Calculated properties

We ran PET-OMat-S (machine-learned potential) on Li3AgH4Se2S2 (P2) (2 + 2 superlattice) and found that its volume is 17.9 Å³ per atom.
We ran MACE-MPA-0 (machine-learned potential) on ordered Ta0.5Nb0.5Mo3 (P4/mmm, tetragonal) (1 + 1 superlattice) and found that its volume is 16.3 Å³ per atom.
We ran r2SCAN on ordered LaGe0.25Si0.75 (Pmm2, orthorhombic) and found that its volume is 26.2 Å³ per atom.
When HfZrSSe3 (Pm, monoclinic) is calculated with SevenNet-0+D3(BJ) (machine-learned potential), the volume is 23.5 Å³ per atom.
When DyCuOTe (P4/nmm) is calculated with PBEsol, the volume is 18.3 Å³ per atom.
We ran PET-OMat-S (machine-learned potential) on CuAuNiSn2 (P3m1) and found that its volume is 18.1 Å³ per atom.
We ran HSE06+D3(BJ) on Bi4TeSeS (R-3m) (2 + 2 superlattice) and found that its volume is 29.2 Å³ per atom.
We ran MACE-MPA-0 (machine-learned potential) on YNiPtB2C (Cmmm, orthorhombic) (2 + 2 superlattice) and found that its volume is 12.0 Å³ per atom.
We ran SevenNet-0 (machine-learned potential) on Hf4Zr3Ti3Rh2 (R-3m, rhombohedral) (2 + 2 superlattice) and found that its volume is 19.7 Å³ per atom.
We ran r2SCAN on Mn2Al4GaGe (P-6m2, hexagonal) (1 + 1 superlattice) (remark: doubtful) and found that its volume is 14.8 Å³ per atom.
We ran PET-OMAD-S (machine-learned potential) on In2GaAlSb4 (Cm, monoclinic) and found that its volume is 31.7 Å³ per atom.
When AgSbSe (Pnma) is calculated with PET-OMat-S (machine-learned potential), the volume is 30.2 Å³ per atom.